Simulation summary

Within r2SCAN meta-GGA, Ge and Ir on each other's sites in LaIrGe3 (I4mm) (charge: 0) is found to have an energy cost of swapping two nearby atoms of 1.54 eV.
A dilute O solute on B's site in Ta5B6 (Cmmm) was studied in r2SCAN meta-GGA (remark: with a chemical potential of -0.49 eV for the replaced atom), where its solution energy relative to the elemental solute equals -0.41 eV.